Simulation summary

When Sn(Al) in ordered Ga₀.₅Al₀.₅Sb (P4̄m2) (alloy with an ordered atomic arrangement) is calculated with r2SCAN+rVV10, the Bader charge on Sn for defect charge state q = +1 is 0.39 e.
We ran r2SCAN+rVV10 on a neutral Sn atom on In's site in clean InAs(110) (1.57 nm² cell) and found that its Bader charge of the Sn atom in the top atomic layer is 0.61 e, its second-layer Sn Bader charge is 0.80 e, its Bader charge of the Sn atom in the third atomic layer is 0.79 e, its net Bader charge of the tin atom in the fourth atomic layer is 0.79 e and its Bader charge of Sn in the sixth atomic layer is 0.78 e.
We ran r2SCAN+rVV10 on a top Sn atom (originally bonded to 5 O and 1 F) carrying 1 Me2amd (the surface has 1 F fewer; Me2amd = N,N'-dimethylacetamidinate) on fluorinated rutile SnO2(110), with 9.3 F per nm² (1.29 nm² cell) (remark: sensitive to the slab's thickness) and found that its Sn Bader charge is 2.55 e, its total ligand charge by Bader partitioning is -0.28 e, its outward atomic displacement of Sn is -0.02 Å, its shortest bond length between the Sn atom and the surface is 2.06 Å and its CN of Sn to the surface (remaining bonds, excluding ligands) is 5.